formula	case	theory	remark	total formation energy of the relaxed residual defects [eV]
HfO2	recoiling O atom, monoclinic baddeleyite structure, axes a < b < c, β = 99°, bonded to 4 Hf, 192-atom cell at 0 K, kicked along [1 0.07 0.37], 61° from pointing at a bonded neighbour, on a line that passes 0.9 Å from the O atom 2.8 Å ahead, one trajectory after a recoil of 27.1 eV	PBEsol on r2SCAN geometries	not checked against measurements	4.90
SiO$_{2}$	primary knock-on oxygen atom, α-quartz prototype, PKA CN = 2 (Si), N = 180 atoms, T = 0 K, v$_{0}$ along [-0.78 1 -0.22 -0.16], 89° to a PKA→neighbor bond, impact parameter b = 0.8 Å for O 3.5 Å downrange, E$_{PKA}$ = 13.1 eV, single run	HSE06 on r2SCAN geometries	not checked against measurements	8.00